Calculated properties

Formula, Case, Theory, Remark, ΔE_ads for the molecularly adsorbed state (negative = stable) [eV]
clean (110) facet of W, "H2O adsorbed on a full inhibitor layer of CF3COOH (bound by CF3COOH → C2OF3* + O* + ½ H2; 3.4 per nm²), supercell area of 1.48 nm²", optB88-vdW//r²SCAN+rVV10, r2SCAN+rVV10 missed its lab check on layers' densities and losses, -0.83
α-cristobalite SiO₂(101) slab with 4.9 Si-H terminations per nm² of surface, "(cyclopentadienyl)tris(dimethylamido)hafnium adsorbed, supercell area of 1.63 nm²", ωB97M-V//r²SCAN+rVV10, not checked against measurements, -0.75
bare (100) face of TiN, "RuO4 adsorbed on a full inhibitor layer of butanoic acid (bound by nPrCOOH → C4H7O2* + ½ H2; 5.6 per nm²), supercell area of 1.78 nm²", r²SCAN+rVV10, "not checked against measurements; the adsorbed precursor is ionized, so this holds only at about one per cell", -1.28
amorphous HfO₂ surface bearing 6.7 OH groups per nm², "trimethylgallium adsorbed on a full inhibitor layer of butanethiol (bound by BuSH + OH* → C4H9S* + H2O; 3.3 per nm²), less one molecule per cell,, supercell area of 1.19 nm²", HSE06-D3(BJ)//r²SCAN+rVV10, not checked against measurements; one patch of a glass that a learned potential made, -1.06
amorphous Si₃N₄ with surface densities of 4.3 NH₂ and 4.3 NH per nm², "bis(cyclopentadienyl)dihydridomolybdenum adsorbed on a full inhibitor layer of acetic acid (bound by AcOH + NH2* → C2H3O2* + NH3; 4.3 per nm²), supercell area of 1.16 nm²", HSE06-D3(BJ)//r²SCAN+rVV10, not checked against measurements; one patch of a glass that a learned potential made; the slab has a lower form, -0.91
wurtzite ZnO(0001) surface hydroxylated with 5.6 OH/nm² at bridging sites, "bis(ethylcyclopentadienyl)ruthenium adsorbed on a full inhibitor layer of butanethiol (bound by BuSH + OH* → C4H9S* + H2O; 5.5 per nm²), less one molecule per cell,, supercell area of 1.44 nm²", HSE06-D3(BJ)//r²SCAN+rVV10, not checked against measurements; the polar slab has an unscreened field, -0.56
clean (110) facet of Mo, "MoF6 adsorbed on a full inhibitor layer of (dimethylamino)trimethylsilane (bound by SiMe3(NMe2) → SiC5H14N* + ½ H2; 2.0 per nm²), supercell area of 1.54 nm²", rev-vdW-DF2//r²SCAN+rVV10, not checked against measurements, -2.00
"Mo native oxide, modeled as a-MoO₃ with 4.1 OH/nm²", "H2 adsorbed on a full inhibitor layer of aniline (bound by aniline + OH* → C6H6N* + H2O; 2.7 per nm²), supercell area of 1.46 nm²", optB88-vdW//r²SCAN+rVV10, r2SCAN+rVV10 missed its lab check on layers' densities and losses; one patch of a glass that a learned potential made, -0.09